1. OH-terminated α-cristobalite SiO2(101) with 4.9 single Si-OH groups per nm², band of the bend of CH bonded to two C and Hf (mixed with the C-C stretch of CH bonded to two C and Hf; the highest in wavenumber of 5 such; 2 modes per cell) at the reacting site before the step O-Hf(C5H5)(NMe2)2* → O-HfH(C5H5)(NMe2)* + MeN=CH2 (earlier: HfCp(NMe2)3 binds at O-H and loses NMe2 as HNMe2), in-plane cell area of 1.6 nm²: r2SCAN+rVV10 (remark: such values missed their lab check in r2SCAN+rVV10) minimum harmonic wavenumber among the band's modes 1462 cm⁻¹, harmonic wave number of the uppermost mode in the band 1469 cm⁻¹
2. otherwise H-covered Si(001)-2×1, band of the antisymmetric deformation of SiH3 bonded to Ge (2 modes per cell) at the reacting site after the step SiH3CH3(g) → SiH3* + CH3* (at neighbouring atoms of two dimers in one row (bare Ge and bare Ge)), 2.4 nm² cell: r2SCAN+rVV10 (remark: the product may have lower forms) minimum harmonic wavenumber among the band's modes 938 cm⁻¹, harmonic wave number of the uppermost mode in the band 945 cm⁻¹